bare Ta(110) surface, surface Ta atom (bonded to 10 Ta, and to N of the adsorbate; 0.2 Å above the adsorbate-free surface's top heavy atom; one of 2 alike) beside intact adsorbed HfCp(NMe2)3, surface coverage 0.81 nm⁻² by PBEsol ΔSCF on r2SCAN+rVV10 geometries (remark: its lab check passed, but had no case like this; partly dissociated, with a bond stretched by over 18%) -> E_B(Ta 4f7/2) (E_F = 0, calibrated to one experimental line) 21.97 eV, Ta 4f7/2 binding energy shift relative to the substrate peak 0.40 eV
adsorbate-free cubic-phase TaN(100) with structural distortion, surface Ta atom (bonded to 5 N, and to O of the adsorbate; 0.5 Å below the adsorbate-free surface's top heavy atom) beside reacted SOCl2 (split into OS (on Ta) and 2 × Cl (on Ta)), surface coverage 0.65 nm⁻² by r2SCAN ΔSCF on r2SCAN+rVV10 geometries (remark: its lab check passed, but had no case like this; the thin slab distorts; the surface is metastable, as it has a lower form; the slab is probably too thin, so it may be 0.4 eV off; its calibration, in a metal, may not carry over; other products may be lower) -> E_B(Ta 4f7/2) (E_F = 0, calibrated to one experimental line) 24.12 eV
fluorinated monoclinic HfO2(-111) with a surface F density of 18.3 × 10¹⁴ cm⁻², Ta atom (bonded to 5 Cl, and to F of the surface) of intact adsorbed TaCl5, surface coverage 0.76 nm⁻² by r2SCAN ΔSCF on r2SCAN+rVV10 geometries (remark: its lab check passed, but had no case like this; the surface is metastable, as it has a lower form; partly dissociated, with a bond stretched by over 18%; its calibration, in a metal, may not carry over; a bond of the surface opens; less sure for a transition metal in a compound) -> Ta 4f7/2 binding energy (referenced to the vacuum level of the adsorbate-free surface, calibrated to one measured line) 34.35 eV